Calculated properties

crystal	space group	case	method	shortest C–O distance among the neighbors of C and of its initial site [angstrom]	interatomic distance from C to its 2nd nearest O among the neighbours of C and of its original site [angstrom]	C–O distance for the 3rd nearest O atom among the neighbors of C and of its initial site [angstrom]	C–O distance (4th to 5th nearest O among the neighbors of C and of its initial site) [angstrom]	C–O distance (6th nearest O among the neighbors of C and of its original site) [angstrom]
bixbyite indium sesquioxide	Ia-3	C-on-In substitution (CIn), C2 In site, q = +1, C relaxed off-center into a geometry like C_i + V_In	HSE	1.27	1.30	1.31	3.13	3.45